Computed values

crystal  symmetry  case  functional  acceptor CTL w.r.t. VBM [eV]  ionization energy of the deepest defect level, measured from the nearer band edge [eV]
AlCuTe4Zn2  I-42m  Bi_Te  r2SCAN, against HSE06's band edges  0.68  0.68
pyrite-type N2Pt  -  Ru_Pt  r2SCAN, against HSE06's band edges  0.53  1.16